Simulation summary

Compound; Symmetry; System; Method; Remark; Result
(101) surface of α-cristobalite SiO₂ with a single-silanol density of 4.9 nm⁻²; -; etch step (*NH)SiF2(CH3) + HCl(g) → *NH2 + SiClF2(CH3)(g) (HCl breaking the last Si-N back bond), in-plane cell area of 1.63 nm²; r2SCAN+rVV10; the saddle covers only a later part of the step; "zero-point vibrational energy (ZPVE) correction to the barrier height from the adsorbed state 0.13 eV; zero-point correction to the barrier measured from the separated reactants 0.19 eV"
hexagonal NTa; P6̄m2; Zn dissolved, chemical potentials bounded by the elemental phases or spontaneous vacancy formation, competing compounds not considered; RPBE on r2SCAN geometries; "the same calculation in r2SCAN missed its lab check; may not be converged with the cell's size; this route is in doubt"; "activation energy for N-vacancy-mediated diffusion at equilibrium under Ta-rich conditions, referenced to the most stable site 7.55 eV; N-rich equilibrium activation enthalpy of diffusion via V_N, with its most stable site as the zero of energy 13.22 eV"
hexagonal Ru; P6₃/mmc; random distribution of Cl on the Ru sublattice, 3.1 defects per 100 lattice sites; LDA on PBEsol geometries; -; g(EF), electronic density of states per atom at the Fermi level 0.82 states/(eV atom)
tetragonal GeO₂; -; gallium at the germanium position (Ga_Ge), total magnetization (μB): 1 for q = 0, 0 for q = -1; HISS + one-dimensional multiphonon theory with HSE06 coupling; "from an extrapolated curve; near or past the s-wave limit, so it only shows fast capture; such values missed their lab check badly, and real capture can be far faster"; σp (direct multiphonon, 300 K, q = -1) 3.7e-13 cm²
amorphous InGaZnO_x (In/Ga/Zn molar ratio 1/3/2); -; "O atom (bonded to 1 In, 1 Ga and 1 Zn; 3.04 Å from the defect) at an O vacancy (charge +2; the missing O was bonded to 2 In, 1 Ga and 1 Zn; nearest metals Zn at 2.2 Å, In at 2.3 Å, In at 2.3 Å, Ga at 2.9 Å and Ga at 3.2 Å)"; HSE06 on r2SCAN geometries; "such values missed their lab check; a learned potential made the glass"; C_Q(¹⁷O) 4.00 MHz
SiH₄(ads) → SiH₃(ads) + H(ads) on Si-terminated PtSi(011), axes b < a < c, at an Si precoverage of 15.8 nm⁻²; -; A = 1.58 nm²; r2SCAN+rVV10//rev-vdW-DF2; "not checked against measurements; the surface itself rearranges; the layer rearranges into a lower form than its reference; an adsorbed state may be short-lived; the search may have missed a lower arrangement of the layer"; ΔrE for separately adsorbed species -1.22 eV
chromium at the Σ3 (112)[11̄0] symmetric tilt grain boundary in fcc copper; -; Cu substitutional site, 2.5 Å off the boundary plane, 1 solute/0.63 nm²; DFT (r2SCAN); this method missed its lab check; E_seg relative to a substitutional site in bulk Cu (negative if bound) 0.02 eV
wurtzite AlN; P6₃mc; complex formed by magnesium at the aluminum position and hafnium at the aluminum position (Mg_Al–Hf_Al), most stable configuration of each charge state; hybrid DFT (HSE06); not checked against measurements; "relaxation volume in charge state -1 with the Fermi level at the valence band maximum 14.2 Å3; Ω_rel for q = -1 with EF at the conduction-band minimum 7.2 Å3; gradient of formation energy against tensile biaxial strain, (001) plane, charge -1, p-type limit (EF at VBM) -435 meV/%; rate of change of the formation energy with uniaxial-stress tensile strain along [100], q = -1, Fermi energy at the valence band edge, lowest value over orientations -156 meV/%; formation energy change per unit tensile strain under [100] uniaxial stress, highest value over orientations, q = -1, EF at the valence band maximum -152 meV/%"
β-Ga2O3; C2/m; Ir on Ga's site, octahedral Ga site, neutral, 1e20 defects/cm³, averaged over directions; r2SCAN + T-matrix and Boltzmann transport; this method missed its lab check; "kL (T = 300 K, boundary scattering length 20 nm) 5.74 W/mK; kL (T = 300 K, boundary scattering length 100 nm) 9.20 W/mK; kL (T = 300 K, boundary scattering length 1000 nm) 13.8 W/mK"
the intermediate in the aqueous cleavage of the Si-O bond of SiH(CH3)2-OSiH3 (a cluster model of a silylated oxide or low-k film) by acid hydrolysis with H3O⁺; -; "3 further explicit waters, etchant at 1 mol/L, associative path; at this point: adduct"; ωB97M-V/SMD//B3LYP-D4; -; "Si-O Wiberg bond order (bond to the leaving group) 0.34; intrinsic atomic orbital (IAO) charge on the Si center 1.33 e; charge of the departing O atom in the intrinsic atomic orbital basis -0.85 e"
In₂O₃ (amorphous); -; "In atom (neighbours O at 2.11, 2.11, 2.12, 2.18 and 2.19 Å; nearest metal In at 3.24 Å; 2.35 Å from the defect) at an O vacancy (charge +2; the missing O was bonded to 3 In; nearest metals In at 2.2 Å, In at 2.3 Å, In at 2.4 Å, In at 3.1 Å and In at 3.2 Å)"; r2SCAN ΔSCF; "not checked against measurements; a learned potential made the glass; without the cell's charged background, about 0.2 eV higher per unit of positive charge"; In 3d BE shift vs. mean In BE of the defect-free film 0.35 eV
Al(iPr-amd)Cl adsorbed on Al-terminated Ni2Al3(10-11); -; iPr-amd: N,N'-diisopropylacetamidinate; RPBE//rev-vdW-DF2; the same calculation in rev-vdW-DF2 missed its lab check; ΔEf (vs. Al(s), CH₄(g), NH₃(g), HCl(g), H₂(g)) 6.28 eV
hydroxylated wurtzite ZnO(0001) (5.6 bridging OH/nm²); -; "surface O atom (bonded to 2 Zn, and to Ga of the adsorbate; 0.2 Å above the adsorbate-free surface's top heavy atom) beside the adsorbed product of the step O-GaMe2* + H2O → O-GaMe(OH)* + CH4 (earlier: GaMe3 binds at O-H and loses Me as CH4), θ = 0.92 nm⁻²"; r2SCAN ΔSCF on r2SCAN+rVV10 geometries; "its lab check passed, but had no case like this; the slab has an unscreened polarization field; the product may have lower forms"; O 1s XPS shift due to final-state effects, measured from the substrate's own peak 0.21 eV
water-induced Si–O bond scission in aqueous Si(OH)₂F-OSi(OH)₃ (a molecular model of SiO₂); -; 1 M etchant, no further explicit water, associative path; B3LYP-D4/C-PCM; this method missed its lab check; rise in G at 25 °C evaluated between the same two points as the ωB97M-V barrier 125.8 kJ/mol
reaction AlH3(N(CH3)3)* → AlH2(N(CH3)3)* + H* on Al/Ni-terminated NiAl(110) precovered with 0.6 iPr-amd per nm²; -; 1.64 nm² cell, iPr-amd: N,N'-diisopropylacetamidinate; harmonic transition-state theory on RPBE//rev-vdW-DF2; may be too fast, as any rise to the separated fragments isn't counted; "log10(kf/s⁻¹) at 200 °C 12.5; log10(kf/s⁻¹) at 300 °C 12.6; log10(kf/s⁻¹) at 400 °C 12.7; base-10 logarithm of the reaction probability per incident gas molecule at 300 °C, if not blocked by the layer 0.0"
cubic NZr; Fm3̄m; tensile loading in the [111] direction, uniaxial stress state; DFT (r2SCAN); -; "relative change in volume ΔV/V0 under 1% tensile strain 0.4 %; relative change in volume ΔV/V0 under 2.5% tensile strain 1.1 %; relative change in volume ΔV/V0 under 5% tensile strain 2.2 %; relative change in volume ΔV/V0 under 7.5% tensile strain 3.4 %; relative change in volume ΔV/V0 under 10% tensile strain 4.8 %; relative change in volume ΔV/V0 under 12.5% tensile strain 6.2 %"
ferroelectric t-PbZr₀.₅Ti₀.₅O₃(001) (P4mm) between (001)-oriented gold plates with no voltage across them; -; 17 cation planes thick, ending in PbO, ordered alloy, fcc Au strained to fit the film, abrupt single-domain model; HSE06 band edges on the r2SCAN+rVV10 line-up; this method missed its lab check; "n-type Schottky barrier with polarisation pointing away from the interface 2.48 eV; EC − EF at the interface that the polarisation points towards 1.31 eV; depth of the valence-band maximum below the electrode Fermi level (P away from the interface) 1.07 eV; hole Schottky barrier height with polarization pointing toward the interface 2.24 eV"
TS of the protolysis RhCl₃(g) + (CH₃)₃CNH₂(g) → Rh((CH₃)₃CNH)Cl₂(g) + HCl(g); -; along the triplet reaction coordinate; ωB97X-D3(BJ); -; "magnitude of the imaginary vibrational frequency 376 cm-1; Hirshfeld group charge Q of the atoms originating from the first reactant -0.13 e; integrated spin density on the atoms of reactant 1 1.71"
hydroxylated anatase TiO2(001), with 4.7 terminal OH per nm²; -; "C atom (in C11H19O2Ti; bonded to 3 H and C; 2.1 Å above the adsorbate-free surface's top heavy atom; one of 2 alike) of the adsorbed product of the step O-Ti(C5Me5)(OMe)2* + H2O → O-Ti(C5Me5)(OH)(OMe)* + MeOH (earlier: Ti(C5Me5)(OMe)3 binds at O-H and loses OMe as MeOH), coverage 0.78 per nm²"; r2SCAN on r2SCAN+rVV10 geometries; "the real surface's full reconstruction is left out; the product may have lower forms"; "Q_Bader of C (ground state) 0.02 e; Bader charge on C in the core-hole state, including the charge of the hole -1.11 e; Bader electron gain ΔN of the adsorbate in response to core ionization (overestimates the transferred charge) 0.12"
tetragonal polymorph of HfO₂ (P42/nmc) with 6.25% of its cation sites taken by Ba and 6.25% by W; -; fully relaxed, single Hf₂₈Ba₂W₂O₆₄ SQS; r2SCAN+rVV10; "this method missed its lab check; the tetragonal cell is distorted, and is tetragonal only on average"; "⟨ε^S⟩, static relative permittivity 34.6; lowest principal clamped static permittivity ε^S 23.3; intermediate principal low-frequency dielectric constant at constant strain, ionic plus electronic 35.8; largest principal static εr at constant strain 44.8"
tetragonal Al₃Ru₂; I4/mmm; free-standing wire, 0.63 nm across and running along [110],, 10-atom Al₆Ru₄ repeat unit; PBEsol on rescaled r2SCAN geometries; this method missed its lab check on elements' work functions; work function Φ 4.37 eV
interstitial H near the interface of SiO2 on the polar faces of Al0.25Ga0.75N; -; 3.6 Å into the amorphous SiO2 from interface 2, the N face, (000-1), of Al0.25Ga0.75N against SiO2, bonded to 1 O at charge +1, bonded to 1 Ga at charge -1; hybrid DFT (HSE06); "one site in one model; includes a wider rearrangement of the stack; this method missed its lab check; includes rebonding"; configuration coordinate displacement ΔQ for the +1/-1 transition 15.4 amu^½ Å
hydroxylated m-HfO₂(1̄11) (2.3 terminal OH and 2.3 μ-OH per nm²); -; band of the O-H stretch of OH bonded to two Hf (2 modes per cell) at the reacting site before the step O-H* + RuCp2 → O-Ru(C5H5)* + CpH, simulation cell of 1.3 nm²; rev-vdW-DF2; such values missed their lab check in r2SCAN+rVV10; intensity-weighted mean harmonic frequency 3634 cm-1
tetragonal ordered Ga₀.₅Al₀.₅Sb; P4̄m2; rhenium at the aluminum position (Re_Al), alloy with ordered site occupancies; hybrid DFT (HSE06); "spin-orbit coupling matters here, and is left out; less sure for a partly filled d or f shell"; "(0/+1) charge transition level above the VBM 0.12 eV; (0/+1) charge transition level below the CBM 0.97 eV"
all-amorphous SiO₂-on-InGaZnO₄ stack; -; "In atom (bonded to 5 O at 2.08 to 2.20 Å; 3.4 Å from the defect's centre; 6.4 Å into the amorphous InGaZnO4 from the other interface) at an O vacancy with added 2 H (charge +4; 6.0 Å into the amorphous InGaZnO4 from the interface) in a stack"; HSE06 ΔSCF; "atoms' shifts narrowly missed their lab check; one small model of the interface; includes a wider rearrangement of the stack; an unsure alignment; the passivant doesn't stay bonded at the defect"; EB(In 3d, with defect) − EB(In 3d, same atom without defect) 0.97 eV
Al on Hf's site near the interface of monoclinic HfO2(001) on amorphous SiO2; -; 0.6 Å from interface 2 on the m-HfO₂ side, 7-fold O-coordinated site; DFT (r2SCAN); "one site in one model; shallow levels aren't counted"; "lowest-energy charge state with the Fermi level at the valence-band maximum of monoclinic HfO₂ 0.00 e; stable charge state at EF = E_CBM of monoclinic HfO₂ -1 e"
zinc-blende GaP; F-43m; Pd on Ga's site, charge 0, spin 3/2, about Td symmetry, nucleus: P with 4 Ga at 2.36 to 2.37 Å, 5.94 Å from the atom with the most spin, mean of 12 alike; hybrid DFT (HSE06); the ground state is unsure; "N↑ − N↓ in the atom's Voronoi cell 0.030 electrons; s-orbital spin population in the atom's PAW sphere 0.003 electrons; p-orbital spin population in the atom's PAW sphere 0.018 electrons"
hexagonal GaN; P6₃mc; Ni interstitial at an a-type TED, Burgers vector 1/3⟨11-20⟩, line along [0001], glide plane (1-100), core structure: 8 ring, one defect per 10.4 Å of line; HSE06 on r2SCAN geometries; not checked against measurements; bulk defect level (+1/0) above Ev 2.35 eV
sapphire (Al₂O₃); -; oxygen divacancy (V_O–V_O), total magnetization (μB): 1 for q = +1, 0 for q = 0; DD-r2SCAN; such values missed their lab check; "vertical optical emission energy, conduction band to defect, charge +1 before capture 3.38 eV; E_abs for electron photoemission to the conduction band from q = 0 (vertical) 5.81 eV; vertical photoluminescence energy for hole capture at charge 0 4.34 eV; vertical absorption energy for exciting a valence band electron to the defect at charge +1 6.77 eV"
SiH₃Cl* → SiH₂Cl* + H* on Si-terminated IrSi(011) (b < a < c) with 10.2 F nm⁻² preadsorbed; -; A = 1.57 nm²; rev-vdW-DF2; "this method missed its lab check on clean surfaces' barriers; the surface itself rearranges; the layer rearranges into a lower form than its reference; an adsorbed state may be short-lived; it may split as it lands; the layer has a lower arrangement that the search missed; the saddle has no imaginary mode on a rigid slab; counts from the reactant's rearranged layer; the top may be too high, as its layer is in a higher form than the reactant's; the search may have missed a lower arrangement of the layer; may include a further rebuilding of the surface; DFT didn't follow the whole path"; activation barrier relative to the adsorbed reactant 0.25 eV
elementary step Al(CH₃)₃* → Al(CH₃)₂* + CH₃* over the Al termination of Al₃Ta(110) in the presence of preadsorbed tantalum (17.9 atoms/nm²); -; A = 1.4 nm²; RPBE//rev-vdW-DF2; no saddle, as the path falls straight to the products; "E_max(proposed path) − E(separately adsorbed products) 1.13 eV; highest energy on the proposed pathway, relative to the vapor-phase reactant -1.54 eV"
trigonal NNb₂; P3̄1m; manganese at the niobium position (Mn_Nb); PBEsol on r2SCAN geometries; not checked against measurements; dissolution energy of Mn with elemental bulk Mn and Nb as reference states 1.80 eV